As1 Na1 O6 Sc2 in No. 146; SevenNet-0 (machine-learned potential); elastic constant C44 54.65 GPa; Poisson's ratio (Hill average) 0.293; longitudinal speed of sound in a polycrystal 7.092 km/s; transverse speed of sound in a polycrystal 3.840 km/s; elastic Debye temperature 561.9 K
C2 Si1 Zr1 in No. 26; MS1 (remark: doubtful: the gap is so narrow that the bands may be crossed or inverted); calculated smallest direct gap 0.413 eV
calcium gold arsenide (CaAuAs) in No. 187, uniaxially strained by +1.2% along [1-100]; r²SCAN+D3(BJ); density of states within about 0.2 eV of the Fermi level 0.231 states/eV per atom; mean Fermi velocity 4.345 10⁵ m/s
tin aluminum carbide (SnAl2C) in No. 166; HISS; density of states within about 0.2 eV of the Fermi level 0.227 states/eV per atom; mean Fermi velocity 10.89 10⁵ m/s
gadolinium nickel aluminum germanide (Gd3NiAl3Ge2) in No. 189; DFT (PBEsol); reflectance at 589 nm 52.45 %; refractive index at 589 nm 3.738; extinction coefficient at 589 nm 2.999; refractive index at 193 nm 1.199; extinction coefficient at 193 nm 2.228
Pt3Al in Pm-3m, +2% biaxial strain in the (111) plane, other dimensions held; AM05; density of states within about 0.2 eV of the Fermi level 0.727 states/eV per atom; mean Fermi velocity 3.731 10⁵ m/s
rhenium palladium oxide (RePdO4) in No. 14; SevenNet-l3i5 (machine-learned potential) (remark: without LO-TO splitting); highest zone-center phonon 811 cm-1
NaLiInGaS4 in P1; TM (remark: doubtful: it includes the strain energy of another functional's geometry); energy relative to the I-4 order 69.28 meV/atom
As1 In4 P1 Sb2 in No. 5; DFT (r2SCAN); formation energy -0.3 eV/atom
VMo2NbO8 in P2/m, +0.5% biaxial strain in the (100) plane; DFT (r2SCAN); volume 11 Å³/atom
Ta-Re compound Ta4Re in No. 87; DFT (r2SCAN); volume 17 Å³/atom
Cs2 F5 O1 Rb1 Ta1 in No. 107; DFT (r2SCAN) (remark: doubtful: a missing or small moment may come from starting with too little spin, or none); formation energy -3.0 eV/atom
Nb9AsO25 in P4/n; DFT (PBEsol); volume 13 Å³/atom
Nb2AlN in P63/mmc; PET-OMat-S (machine-learned potential); lowest optical phonon at the zone centre (negative if imaginary) 82.16 cm⁻¹
As2 Ga3 In2 P3 in No. 44; SevenNet-0 (machine-learned potential); shear modulus (Hill average) 26.28 GPa; Young's modulus (Hill average) 68.91 GPa; Poisson's ratio (Hill average) 0.311; Vickers hardness (empirical estimate) 3.968 GPa; longitudinal speed of sound in a polycrystal 4.507 km/s; transverse speed of sound in a polycrystal 2.360 km/s
Hf1 S1 Te7 Zr3 in No. 156; HSE06+D3(BJ); calculated band gap 0.0 eV
cubic perovskite TlNiF3; hybrid DFT (HSE06) (remark: not the ground state); Poisson's ratio (Hill average) 0.302; longitudinal speed of sound in a polycrystal 4.144 km/s; transverse speed of sound in a polycrystal 2.207 km/s; elastic Debye temperature 304.3 K
C6N6O3 in P21, at 6 GPa; HISS; calculated smallest direct gap 4.198 eV
Ca-Cu-Ga compound CaCu2Ga in No. 166; DFT (r2SCAN); elastic constant C13 17.74 GPa; elastic constant C33 90.03 GPa; elastic constant C44 15.49 GPa; Poisson's ratio (Hill average) 0.277; longitudinal speed of sound in a polycrystal 4.553 km/s; transverse speed of sound in a polycrystal 2.528 km/s
La2Pt8NiPd in P6/mmm; DFT (PBEsol); density of states within about 0.4 eV of the Fermi level 0.724 states/eV per atom
Ag1 Cr1 P2 S6 in No. 13, uniaxially strained by -2.4% along [001]; HSE12s (remark: not the ground state); magnetic moment 0.3 μB/atom
Pb3 Se3 Sn1 Te1 in No. 38, -2% equibiaxial strain in (001); WC; volume 29 Å³/atom
YAuO2 in P63/mmc, +0.5% biaxial strain in the (0001) plane; DFT (PBEsol); lowest optical phonon at the zone centre (negative if imaginary) 22.95 cm⁻¹; mean electronic relative permittivity 5.657; long-wavelength refractive index (mean over directions) 2.378; birefringence (extraordinary less ordinary index) -0.131
AlB2-type CrB2 in No. 191, -1.5% equibiaxial strain in (0001); BEEF-vdW; lowest optical phonon at the zone centre (negative if imaginary) 427.1 cm⁻¹